Computed values

Compound & Theory & Shortest bond from adsorbate Al to surface W [Å] & Al-C bond length within the adsorbate [Å] & C-H bond length within the adsorbate [Å] \\
\hline
Al(CH3) adsorbed on W(110) & rev-vdW-DF2 & 2.65 & 1.96 & 1.10 \\